a lone Ag adatom on a single pseudomorphic Ag layer supported on Mo(110) was studied in RPBE (remark: not checked against measurements; the clean slab's structure differs between functionals; the added element's arrangement is assumed), where its surface migration energy by the hopping mechanism, easiest direction equals 0.151 eV.

Within RPBE, a single Cu adatom on W(110) with Si in a quarter of its top layer (remark: not checked against measurements; the added element's arrangement is assumed) is found to have a surface migration energy by the hopping mechanism, easiest direction of 0.405 eV and an adatom–substrate atom exchange barrier of 0.487 eV.

a single Cu adatom on a pseudomorphic Pd monolayer on Cu(111) was studied in r2SCAN+rVV10 (remark: not checked against measurements; the adatom is metastable, as it's lower once it enters or rearranges the surface; a lower route may have been missed; the adatom is partly embedded, or the surface buckles under it; the added element's arrangement is assumed), where its surface migration energy by the hopping mechanism, easiest direction equals 0.240 eV.

Within RPBE, a single Mo adatom on Ru(0001) with Ge in a quarter of its top layer (remark: not checked against measurements; the added element's arrangement is assumed) is found to have a surface migration energy by the hopping mechanism, easiest direction of 0.567 eV and an adatom–substrate atom exchange barrier of 0.908 eV.

Within rev-vdW-DF2, an isolated O atom adsorbed on the bare Ta termination of θ-TaN(0001) (remark: the same calculation in r2SCAN+rVV10 missed its lab check on barriers) is found to have a surface migration energy by the hopping mechanism, easiest direction of 0.946 eV.

Within DFT (PBEsol), a single Cu adatom on one layer of pseudomorphic Ir on Rh(111) (remark: not checked against measurements; the added element's arrangement is assumed) is found to have a surface migration energy by the hopping mechanism, easiest direction of 0.154 eV.

Within DFT (PBEsol), a cobalt adatom on iridium (100) (remark: the same calculation in r2SCAN+rVV10 missed its lab check on barriers) is found to have a surface migration energy by the hopping mechanism, easiest direction of 0.987 eV and an adatom–substrate atom exchange barrier of 1.367 eV.

a single Mo adatom on fcc Co(111) was studied in r2SCAN+rVV10 (remark: this method missed its lab check on barriers), where its surface migration energy by the hopping mechanism, easiest direction equals 0.262 eV.

a single Co adatom on the Ta(110) surface whose outermost layer is one-quarter In was studied in r2SCAN+rVV10 (remark: not checked against measurements; functionals disagree on its spin; the added element's arrangement is assumed), where its surface migration energy by the hopping mechanism, easiest direction equals 1.010 eV and its adatom–substrate atom exchange barrier equals 0.907 eV.

a single Mg adatom on bare α-quartz SiO2(0001), closed by siloxane bridges was studied in DFT (PBEsol) (remark: the same calculation in r2SCAN+rVV10 missed its lab check on barriers), where its surface migration energy by the hopping mechanism, easiest direction equals 0.005 eV.

a single Al adatom on Al(111) under 3% biaxial compressive strain was studied in DFT (PBEsol) (remark: not checked against measurements), where its surface migration energy by the hopping mechanism, easiest direction equals 0.015 eV.

Within rev-vdW-DF2, a single Au adatom on bare β-Mo2N(001) (remark: the same calculation in r2SCAN+rVV10 missed its lab check on barriers) is found to have a surface migration energy by the hopping mechanism, easiest direction of 0.932 eV and an activation energy for adatom hopping in the second easiest direction of 0.985 eV.